Calculated properties

LaMnCoSi2 (space group P4/nmm) was studied in r2SCAN, where its compression modulus equals 100 GPa.

Within r2SCAN+U, Ca$_{3}$TiO$_{4}$ (space group R$\bar{3}$m, no. 166) is found to have a net magnetic moment μ of 0.00 μB per atom.